| Crystal | System | Functional | Remark | Result |
|---|---|---|---|---|
| Si(001)-(2×1):H | reaction H* + H* → H2(g) (recombinative desorption) at the two atoms of one dimer (Si-H and Ge-H), 2.36 nm² slab cell | transition-state theory on rev-vdW-DF2//r2SCAN+rVV10 | r2SCAN+rVV10 missed its lab check on barriers; a higher saddle may lie on the way; other bonds change too; the surface rearranged as it relaxed | log₁₀ of the first-order rate constant for barrier crossing at 400 °C, in s⁻¹ -1.6; log₁₀ of the first-order rate constant for barrier crossing at 600 °C, in s⁻¹ 1.9; log₁₀ of the first-order rate constant for barrier crossing at 800 °C, in s⁻¹ 4.1; log₁₀ of the first-order rate constant for barrier crossing at 1000 °C, in s⁻¹ 5.6 |
| SiO2(0001) (α-quartz, 9.7 geminal SiOH/nm²) | etch step (*O)2Si(OH)2 + H2O(g) + NH3(g) → (*O)Si(OH)3 + *OH + NH3(g) (H2O breaking the Si-O back bond, with NH3 as the proton's relay), periodic slab with a lateral area of 1.44 nm² | transition-state theory on rev-vdW-DF2//r2SCAN+rVV10 | r2SCAN+rVV10 missed its lab check on barriers; the products lie above the transition state | log base 10 of the per-second reaction rate constant of the adsorbed species at 25 °C -10.9; log base 10 of the per-second reaction rate constant of the adsorbed species at 250 °C -1.4; log base 10 of the per-second reaction rate constant of the adsorbed species at 600 °C 3.7 |
| otherwise H-passivated Ge(001)-2×1 surface | reaction SiH2* → Si* + H2(g) (elimination from an adsorbed fragment; the group's H leaves with one of its own H atoms) bridging neighbouring atoms of two dimers in one row (Ge and Ge), 2.56 nm² slab cell | transition-state theory on RPBE//r2SCAN+rVV10 | not checked against measurements | log₁₀ of the first-order rate constant for barrier crossing at 300 °C, in s⁻¹ -2.1; log₁₀ of the first-order rate constant for barrier crossing at 400 °C, in s⁻¹ 0.2; log₁₀ of the first-order rate constant for barrier crossing at 500 °C, in s⁻¹ 2.0 |
| H-terminated InN(0001)-(2×2) with N adatoms | reaction H* + H* → H2(g) (recombinative desorption) at an adatom and the nearest rest atom (N-H and In-H), 1.30 nm² slab cell | transition-state theory on r2SCAN+rVV10 | this method missed its lab check on barriers | log₁₀ of the first-order rate constant for barrier crossing at 400 °C, in s⁻¹ -6.5; log₁₀ of the first-order rate constant for barrier crossing at 550 °C, in s⁻¹ -2.8; log₁₀ of the first-order rate constant for barrier crossing at 700 °C, in s⁻¹ -0.3 |
| otherwise H-passivated Si(001)-2×1 surface | reaction Si2H6(g) → Si2H5* + H* (dissociative adsorption) at the two atoms of one dimer (bare Si and bare Si), 2.36 nm² slab cell | transition-state theory on HSE06-D3(BJ)//r2SCAN+rVV10 | r2SCAN+rVV10 missed its lab check on barriers | log10[k(800 °C)/s⁻¹], starting from the adsorbed state 11.5; log10[k(1000 °C)/s⁻¹], starting from the adsorbed state 11.7 |
| (0001)-oriented beta-Si3N4 with surface concentrations of 6.0 NH2/nm2 and 6.0 NH/nm2 | reaction N-H* + SiH2Cl2 → N-SiHCl2* + H2 (first ligand exchange), periodic cell with a 1.50 nm² cross section | transition-state theory on HSE06-D3(BJ)//r2SCAN+rVV10 | r2SCAN+rVV10 missed its lab check on barriers; other bonds change too | base-10 log of the elementary-step rate constant, in s⁻¹, from the adsorbed initial state at 300 °C 2.4; base-10 log of the elementary-step rate constant, in s⁻¹, from the adsorbed initial state at 400 °C 3.8 |
| bare Ru(0001) | reaction W(CO)5* → W(CO)4* + CO* (further dissociation; following W(CO)6 → W(CO)5* + CO*; the grafted W is bonded to four Ru of the surface), 1.01 nm² cell | transition-state theory on RPBE//r2SCAN+rVV10 | not checked against measurements; the saddle may be that of another motion | log10(k/s⁻¹) from an intermediate at 100 °C 11.4; log10(k/s⁻¹) from an intermediate at 200 °C 11.7; log10(k/s⁻¹) from an intermediate at 300 °C 12.0; log10(k/s⁻¹) from an intermediate at 400 °C 12.1 |
| AlAs(110) surface without adsorbates | reaction Sb (adatom) + As (top layer) → Sb (top layer) + As (adatom) (an adatom's exchange into the top layer), 1.36 nm² slab cell | transition-state theory on HSE06-D3(BJ)//r2SCAN+rVV10 | not checked against measurements; a lower path may exist | log₁₀ of the first-order rate constant for barrier crossing at 400 °C, in s⁻¹ 1.9; log₁₀ of the first-order rate constant for barrier crossing at 550 °C, in s⁻¹ 3.8; log₁₀ of the first-order rate constant for barrier crossing at 700 °C, in s⁻¹ 5.2 |
| Ir(111) + 1.0 O nm⁻² (terrace) | etch step *IrO + *O → IrO2(g) (the Ir is an adatom, and takes O from the terrace), lateral cell area of 1.02 nm² | transition-state theory on RPBE//r2SCAN+rVV10 | not checked against measurements; a higher saddle may lie on the way; the products lie above the transition state | log10 of the barrier-crossing rate constant in s⁻¹ at 25 °C -2.6; log10 of the barrier-crossing rate constant in s⁻¹ at 250 °C 4.1; log10 of the barrier-crossing rate constant in s⁻¹ at 600 °C 7.6 |
| clean Si(001)-2x1 | reaction Sb (adatom) + Si (top layer) → Sb (top layer) + Si (adatom) (an adatom's exchange into the top layer), 2.36 nm² slab cell | transition-state theory on HSE06-D3(BJ)//r2SCAN+rVV10 | not checked against measurements; a bare dimer is flat rather than buckled in some state; its electronic state is in doubt; other bonds change too | log₁₀ of the first-order rate constant for barrier crossing at 400 °C, in s⁻¹ 0.1; log₁₀ of the first-order rate constant for barrier crossing at 600 °C, in s⁻¹ 3.2; log₁₀ of the first-order rate constant for barrier crossing at 800 °C, in s⁻¹ 5.1; log₁₀ of the first-order rate constant for barrier crossing at 1000 °C, in s⁻¹ 6.4 |
| hydroxylated monoclinic HfO2(-111) with 2.3 terminal and 2.3 bridging OH/nm² | reaction O-H* + O-Hf(NMe2)3* → (O)2Hf(NMe2)2* + HNMe2 (later ligand exchange; following O-H* + Hf(NMe2)4 → O-Hf(NMe2)3* + HNMe2; the grafted Hf is bonded to two O of the surface), 1.31 nm² slab cell | transition-state theory on r2SCAN+rVV10 | this method missed its lab check on barriers; the products lie above the transition state | log₁₀ of the first-order rate constant for barrier crossing at 100 °C, in s⁻¹ -3.3; log₁₀ of the first-order rate constant for barrier crossing at 200 °C, in s⁻¹ 0.2; log₁₀ of the first-order rate constant for barrier crossing at 300 °C, in s⁻¹ 2.5; log₁₀ of the first-order rate constant for barrier crossing at 400 °C, in s⁻¹ 4.1 |
| fluorinated α-Al2O3(0001), with 15.3 bridging F per nm² | etch step *AlF3 + *O + HF(g) + HF(g) → *AlF3-F + *O-H + HF(g) (HF splitting its H-F bond over AlF3 and O, with a second HF as the proton's relay), lateral cell area of 1.37 nm² | transition-state theory on HSE06-D3(BJ)//r2SCAN+rVV10 | not checked against measurements; a lower path may exist; a surface atom is also pulled from its site | log10 of the kinetic constant in s⁻¹ for the adsorbed molecule passing over the barrier at 25 °C -52.8; log10 of the kinetic constant in s⁻¹ for the adsorbed molecule passing over the barrier at 250 °C -25.8; log10 of the kinetic constant in s⁻¹ for the adsorbed molecule passing over the barrier at 600 °C -11.5 |